| Crystal | Space group | Case | Functional | Remark | Result |
|---|---|---|---|---|---|
| tetragonal AlCa2Rh4Si3 | P-4m2 | - | rev-vdW-DF2 | - | density of states within about 0.4 eV of the Fermi level 0.434 states/eV per atom |
| NbSe2H | R3m | - | HSE06+D3 | - | calculated band gap 2.0 eV |
| Nb14ZnSn | P4/mmm | - | HSE12s | - | density of states within about 0.4 eV of the Fermi level 0.890 states/eV per atom |
| MoS6Ti2 | - | two-dimensional structure | DFT-PBEsol | doubtful: the average over energy may be far from the value at the Fermi level itself, and can even change the other way | density of states within about 0.4 eV of the Fermi level 0.604 states/eV per atom |
| orthorhombic EuF3 | - | point defect Ti_Eu, 12.5% Ti doping | DFT-PBEsol | - | lattice constant a 6.322 Å; lattice constant b 6.928 Å; lattice constant c 4.599 Å; mean distance from the doped site to its 9 nearest neighbours 2.150 Å; change in volume per atom 0.299 % |
| tetragonal ordered Zn0.2Cd0.8S | I-4 | - | DFT-r2SCAN | - | median energy of the optical transitions 6.272 eV |
| rhombohedral BaGe2Pd(11-20) | R-3m | 4.3 Å thick layer | HSE03+SOC | doubtful | density of states within about 0.2 eV of the Fermi level 0.424 states/eV per atom |
| tetragonal F4O3Pu4S | I-42m | - | DFT-PBEsol | doubtful | density of states within about 0.4 eV of the Fermi level 1.639 states/eV per atom; spin polarisation near the Fermi level 100 % |
| monoclinic Br5Li3Tl2 | C2/m | - | DFT-HSE06 | - | volume 28 Å³/atom |
| cubic ordered Sc2Mg0.25Zn0.75Ga | Pm-3m | - | r²SCAN-L | - | density of states within about 0.4 eV of the Fermi level 0.644 states/eV per atom |
| HfTi2Se | Cmcm | (010) surface, 14.6 Å film | DFT-r2SCAN | - | surface energy 2.2 J/m2 |
| CsRbLi4Sb2 | Pmm2 | neutral Rb vacancy, 32-atom cell | DFT (LDA) | doubtful | net spin moment of the cell 0.403 μB; largest spin moment on one atom 0.052 μB |